DFT results

Calculations on In3Ga2P4As [I-4m2] with r2SCAN yield a mean electron effective mass of 0.08 electron masses.

With HSE06, we obtain for Al2AgS3I [Cm] a mean electron effective mass of 0.26 electron masses.

Calculations on YMg2SbO6 [R3] with PBEsol yield a mean electron effective mass of 0.43 electron masses.

Calculations on MgAgPS2O2 [C2] with LAK yield a mean electron effective mass of 0.40 electron masses.

Calculations on alpha-quartz GeO2 [P3_121] (under uniaxial strain of +1.5% in the [1-100] direction, other dimensions fixed) with r2SCAN yield a mean electron effective mass of 0.41 electron masses.

Calculations on Pb4Bi4Se5Te5 [Pm] with rev-vdW-DF2 yield a mean electron effective mass of 0.15 electron masses.

Calculations on La2AgAuO4 [P-1] (-1% uniaxial strain along [010]) with r2SCAN yield a mean electron effective mass of 0.62 electron masses.

With PBEsol, we obtain for CdPb3SeTe3 [Cm] (pressurized to 2 GPa) (remark: doubtful: the gap is so narrow that the bands may be inverted) a mean electron effective mass of 0.16 electron masses.